First-principles data

Task: estimate the r2SCAN result for Rb3V5O14 (space group P31m).
Answer: maximum thickness-shear electromechanical coupling coefficient k² 5.0 %, largest effective transverse piezoelectric coefficient of a clamped film 0.29 C/m2 and maximum harvesting FOM (e31,f)²/(ε_0ε_r) 0.73 GPa